Computed values

When GaB2Sb3 [P3m1] is calculated with PET-OMAD-S (machine-learned potential), the bulk modulus B0 is 77 GPa.

We ran PET-MAD-S 1.6 (machine-learned potential) on GaCdSbS [R3m, no. 160] and found that its bulk modulus B0 is 51 GPa.

When Mo4SiCN2 [Pmm2] is calculated with PET-OMat-S (machine-learned potential), the bulk modulus B0 is 295 GPa.

When TiSc2GeO7 [Cm, no. 8] is calculated with rigid-ion Morse (force field), the bulk modulus B0 is 151 GPa.

When intermetallic ZrRuAuZn [I-4m2, no. 119] is calculated with MACE-MPA-0 (machine-learned potential), the bulk modulus B0 is 166 GPa.

We ran HSE06 on VFeF6 [R-3] and found that its bulk modulus B0 is 24 GPa.

We ran PET-OMAD-S (machine-learned potential) on SrCu2O2 (strontium copper oxide) [I41/amd, no. 141] and found that its bulk modulus B0 is 77 GPa.

When intermetallic Sr8RuPt3 [Pm-3m, no. 221] is calculated with PBEsol, the bulk modulus B0 is 36 GPa.

We ran PBEsol on MgLu2HfO6 [R-3] and found that its bulk modulus B0 is 116 GPa.

We ran optPBE-vdW on intermetallic Pt3Tl [Pm-3m, no. 221] and found that its bulk modulus B0 is 171 GPa.

When K3MgZnBiO6 [C2] is calculated with PBEsol, the bulk modulus B0 is 90 GPa.

When Hf4CN2 [I4/mmm] is calculated with PET-OMat-S (machine-learned potential), the bulk modulus B0 is 209 GPa.